DFT results

Calculations on a (10-11)-oriented surface of In2 S3 (R-3c, rhombohedral) (8.2 Å thick layer) with MACE-MPA-0 (machine-learned potential) yield a surface energy of 0.00 J/m².
When W (Im-3m) is measured, the mean surface energy is 2.8 J/m² (crystal-vapor). Calculations on a (110)-oriented surface of W (Im-3m, cubic) (11.2 Å thick layer) with SevenNet-0 (machine-learned potential) yield a surface energy of 3.42 J/m².
With rigid-ion Morse (force field), we obtain for the (110) surface of ZrSiO4 (I41/amd) (9.4 Å film) a surface energy of 2.27 J/m².
With DFT (PBE), we obtain for the (010) surface of Si2GeN4 (P21/m) (4.5 Å film) a surface energy of 2.48 J/m².
With PET-MAD-S 1.6 (machine-learned potential), we obtain for a (110)-oriented surface of zinc-blende BN (11.5 Å thick layer) a surface energy of 2.89 J/m².
With PET-OMat-S (machine-learned potential), we obtain for a (001)-oriented surface of In2 Ni3 Sb2 (C2/m, monoclinic) (9.9 Å thick layer) a surface energy of 0.59 J/m².
With DFT (PBE), we obtain for a (11-20)-oriented surface of B2 N1 P1 (P3m1, trigonal) (5.8 Å thick layer) (remark: doubtful: it includes the strain energy of another functional's geometry) a surface energy of -0.52 J/m².
Calculations on a (110)-oriented surface of rock-salt LuS (7.5 Å thick layer) with PBE+D3(BJ) yield a surface energy of 1.43 J/m².
Calculations on the (100) surface of ThBi2 (P4/nmm) (4.5 Å film) with DFT (PBEsol) yield a surface energy of 0.84 J/m².
With PET-OMat-S (machine-learned potential), we obtain for the (010) surface of Ge5STe4 (Cm) (6.1 Å film) a surface energy of 0.34 J/m².
With MACE-MPA-0 (machine-learned potential), we obtain for a (11-20)-oriented surface of Mg1 O3 Zn2 (P3m1, trigonal) (9.7 Å thick layer) a surface energy of 1.07 J/m².
Calculations on a (100)-oriented surface of Mg1 O4 Zn3 (Imm2, orthorhombic) (3.5 Å thick layer) with SevenNet-0 (machine-learned potential) yield a surface energy of 0.95 J/m².
Calculations on a (0001)-oriented surface of Al2 Mg1 (P-3m1, trigonal) (14.3 Å thick layer) with DFT-LDA (remark: doubtful: it includes the strain energy of another functional's geometry) yield a surface energy of 1.09 J/m².
With PET-MAD-S 1.6 (machine-learned potential), we obtain for a (110)-oriented surface of Ge1 Sn1 Te2 (P4/mmm, tetragonal) (6.1 Å thick layer) a surface energy of 0.12 J/m².
Calculations on a (001)-oriented surface of Bi4 Ni3 (C2/m, monoclinic) (16.6 Å thick layer) with DFT (PBE) yield a surface energy of 0.41 J/m².
Calculations on a (111)-oriented surface of Ni1 W3 (Pm-3m, cubic) (4.5 Å thick layer) with DFT (PBE) (remark: doubtful: it includes the strain energy of another functional's geometry) yield a surface energy of 2.75 J/m².